Q: What does DFT (r2SCAN) give for monoclinic In2ZnCu2Se5 in Cm (on the lattice of Cu2CdIn2Se5)?
A: The nearest-neighbor distance averaged over all atoms is 2.495 Å and the average nearest-neighbor distance at the 4-coordinate Zn site is 2.516 Å.

Task: estimate the hybrid DFT (HSE06) result for rhombohedral BiScS3 in R3c (+1.6% uniaxial strain along [1-100], other dimensions held) (remark: without LO-TO splitting).
Answer: highest phonon wavenumber at q = 0 (without LO–TO splitting) 339 cm^-1

Q: What does LDA+U give for trigonal Mn2SrP2 in P-3m1?
A: The magnetic moment is 0.60 μB per atom.

Q: What does PET-MAD-S 1.6 (machine-learned potential) give for rhombohedral Cd4ZnS2Te3 in R3m?
A: The B0 is 46 GPa.